{"compound": "HCl-modified H-Si(110) (originally one H on each top Si, 0.8 HCl/nm² added)", "system": "recoil ejection of SiCl from the surface, 10.49 eV of recoil energy imparted along the outward normal to the entire SiCl moiety, attached via 3 Si–Si bonds with its Si lying 2.59 Å beneath the topmost atom, 1.25 nm² simulation cell, 0 K, single run", "method": "r2SCAN molecular dynamics", "sphere-integrated magnetic moment on the SiCl fragment after 9.31 fs [Bohr magnetons]": 0.00, "sphere-integrated magnetic moment on the SiCl fragment after 19.17 fs [Bohr magnetons]": 0.00, "sphere-integrated magnetic moment on the SiCl fragment after 31.51 fs [Bohr magnetons]": 0.00, "sphere-integrated magnetic moment on the SiCl fragment after 43.43 fs [Bohr magnetons]": 0.00, "sphere-integrated magnetic moment on the SiCl fragment after 61 fs [Bohr magnetons]": 0.00, "sphere-integrated magnetic moment on the SiCl fragment after 83 fs [Bohr magnetons]": 0.00}